DFT results

A Zn atom (bonded to 4 O; to 5 O without the defect; 2.64 Å from the defect) at an O vacancy (charge 0; the missing O was bonded to 1 In, 1 Ga and 2 Zn; nearest metals Ga at 1.6 Å, Zn at 1.8 Å, In at 2.2 Å, Zn at 2.6 Å and Ga at 3.5 Å) in reduced-density amorphous InGaZnO$_{4}$ (ρ = 5.53 g cm⁻³) was studied in HSE06 on r²SCAN geometries (remark: such values missed their lab check; a learned potential made the glass), where its ⁶⁷Zn quadrupole coupling C_Q (eQV_zz/h) equals -14.4 MHz.